DFT results

compound  symmetry  system  functional  remark  result
titanite-type CaGe2O5  C2/c  (100) surface, ending in O over O and CaGe2O, from the bulk band edges  r²SCAN  -  EA 3.73 eV
hydrazinium nickel sulfate  P-1  (001)-oriented surface, outermost layer H, subsurface H and 2 O, from the bulk band edges  HSE  -  EA 1.41 eV
α-quartz silicon(IV) oxide  -  Hf_Si-Ga_Si associate  HSE  Ga_Si–Hf_Si(-1) is lower with its parts further apart  association energy (Fermi level in the middle of the gap, > 0 is attractive) -0.17 eV; association energy (Fermi level at the conduction band minimum, > 0 is attractive) -0.17 eV
dilanthanum trisulfide  Pnma  v_S defect, Wyckoff position 4c at (0.37, 0.25, 0.57)  r2SCAN+rVV10 with HSE06 band edges  further charges may be stable  (+2/+1) thermodynamic transition level above the valence band edge 1.65 eV; (+2/+1) thermodynamic transition level below the conduction band edge 0.08 eV; (+1/0) thermodynamic transition level above the valence band edge 1.71 eV; (+1/0) thermodynamic transition level below the conduction band edge 0.02 eV
SrSn2Cl6·5H2O  C2/c  In_Sn defect, in equilibrium with the competing phases the host would decompose into  r2SCAN+rVV10 with HSE06 band edges  -  midgap formation energy 0.83 eV
Cs3LiTi7O16  P1  N_O defect, site 1a: 0.45 0.33 0.58  r2SCAN with HSE06 band edges  further charges may be stable  photoluminescence linewidth at room temperature for recombination of a conduction-band electron with the defect in charge state 0 0.72 eV
aluminium molybdate  Pbcn  neutral v_O defect, 8d site (0.1, 0.41, 0.17), O-rich conditions  r²SCAN  -  defect formation energy (no ionic relaxation) 5.67 eV; change in total magnetic moment 0.0 μ_B
c-diindium trioxide  -  F_i-F_O associate  PBE0  -  (+1/0) thermodynamic transition level above the valence band edge 0.69 eV